r2SCAN+rVV10 gives ZrC2N4 [Pca21] a theoretical E_g^dir of 1.57 eV.
r2SCAN gives ZrMo₂O₆ [P3̄1m, no. 162] a volume per atom of 11.6 Å³/atom.
PBEsol predicts that Be2B6O11 [P-1] has a theoretical band gap of 5.96 eV.
r2SCAN predicts that CaIn2TiO6 [Ibca] has a ρ_calc of 5.43 g/cm3, an energy relative to competing phases of 129 meV atom⁻¹ and a cohesive energy (E_coh) of 5.38 eV per atom.